First-principles data

| Compound | Space group | Functional | Result |
|---|---|---|---|
| Th3NiRh2 | Cmcm | r2SCAN | D_calc 11.68 g/cm3; formation energy ΔEcp relative to the most competing phases 11 meV atom⁻¹; E_coh per atom 6.34 eV atom⁻¹; DOS at EF 0.60 per eV per atom |
| HgPtLi₄Ge₂ | R3m | r2SCAN | V/N 14.9 Å3/atom |
| half-Heusler ZnLiP | - | HSE06, on r2SCAN+rVV10's cells | HSE06 Eg(ε∥ = +1%) − Eg(ε∥ = 0) -96 meV |
| CaNi3B2 | P6/mmm | r2SCAN | enthalpy of formation -0.35 eV atom⁻¹ |